DFT results

Crystal; System; Functional; Remark; per-atom atomization energy of the supported cluster, to free atoms and the bare surface [eV]
a 2-atom Mn cluster on Si(111), with one CH3 on each top Si atom; lowest form found, unreacted with the surface; HSE06+D3(BJ)//r2SCAN+rVV10; "the same calculation in r2SCAN+rVV10 missed its lab check; may include a change of the surface itself; an atom lies within the surface; another search's cluster is lower in this method; rests on an intact structure that is metastable against reacting with the surface"; 0.10